PET-OMAD-S (machine-learned potential) gives ordered SnS$_{0.125}$Te$_{0.875}$ [Pmmm, #47] an energy of formation of -0.3 eV/atom.
WC gives LaScAl$_2$O$_6$ [Imm2, #44] an energy of formation of -3.4 eV/atom.
r2SCAN predicts that CrTaNbC$_3$ [Amm2, #38] (spin-polarized, FM) (remark: doubtful: it includes the strain energy of another functional's geometry) has an energy of formation of -0.5 eV/atom.
optB86b-vdW gives CoNiSi$_4$ [R-3m, #166] (remark: doubtful: it includes the strain energy of another functional's geometry) an energy of formation of -0.4 eV/atom.